First-principles data

According to LDA, ScAuGe [F-43m, no. 216] (-1.6% uniaxial deformation along [111]) has a theoretical band gap of 0.3 eV.
At the r²SCAN level, RbY<sub>2</sub>InS<sub>4</sub> [P-6m2, no. 187] (-2% isotropic strain within the (11-20) plane) shows a strain normal to the (11-20) plane of 1.446 %.